Calculations on a gain peak (mostly the O-H stretch of weakly hydrogen-bonded OH bonded to Si; the lower in wavenumber of 2 such) in the infrared difference spectrum (after less before, reacting groups only, field normal to the surface, 20 cm-1 line width) of the step Hf-O-H* + AlMe3 → Hf-O-AlMe2* + CH4 (earlier: HfCl4 binds at O-H and loses Cl as HCl, then H2O replaces the grafted group's Cl with OH, releasing HCl (three times)) on α-cristobalite SiO2(101) with 4.9 single silanols per nm² (1.6 nm² cell) with r2SCAN+rVV10 (remark: not checked against measurements; the product may have lower forms) yield an infrared intensity gained (per cell, as that of one line of the same height) of 140 km/mol. With r2SCAN+rVV10, we obtain for a gain peak (mostly the scissor of NH2 bonded to Ge) in the infrared difference spectrum (after less before, reacting groups only, field normal to the surface, 20 cm-1 line width) of the step NH3(g) → NH2* + H* (at neighbouring atoms of two dimers in one row (bare Ge and bare Ge)) on clean Si(001)-2×1 (2.4 nm² cell) (remark: not checked against measurements; the product may have lower forms) an infrared intensity gained (per cell, as that of one line of the same height) of 6.3 km/mol. Calculations on a gain peak (mostly the antisymmetric N-C stretch of CH3 bonded to N) in the infrared difference spectrum (after less before, reacting groups only, field normal to the surface, 20 cm-1 line width) of the step Ge-H* + Hf(NMe2)4 → Ge-Hf(NMe2)3* + HNMe2 on Ge(100)-(2×1), with one H on each dimer atom (1.3 nm² cell) with r2SCAN+rVV10 (remark: not checked against measurements; the product may have lower forms) yield an infrared intensity gained (per cell, as that of one line of the same height) of 18 km/mol. With r2SCAN+rVV10, we obtain for a gain peak (mostly the O-H stretch of hydrogen-bonded OH bonded to two Hf) in the infrared difference spectrum (after less before, reacting groups only, field normal to the surface, 20 cm-1 line width) of the step O-H* + O-HfCl3* → (O)2HfCl2* + HCl (earlier: HfCl4 binds at O-H and loses Cl as HCl) on a-HfO2 (6.7 OH/nm²) (in-plane cell area of 1.2 nm²) (remark: not checked against measurements; one small patch, and a learned potential made the glass; the product may have lower forms) an infrared intensity gained (per cell, as that of one line of the same height) of 33 km/mol.